{"compound": "Ba4TiNb9O18", "space_group": "P4/mmm", "method": "r2SCAN", "calculated density [g/cm^3]": 6.74, "E_hull (compound itself excluded from the hull) [meV/atom]": 5, "atomization energy per atom [eV/atom]": 6.66, "total density of states (TDOS) at E_F [per eV per atom]": 0.15}
{"compound": "alpha-germanium nitride", "method": "r2SCAN", "calculated density [g/cm^3]": 5.24, "E_hull (compound itself excluded from the hull) [meV/atom]": -155, "atomization energy per atom [eV/atom]": 4.56, "lab value": "density 5.25 g/cm³ (α)"}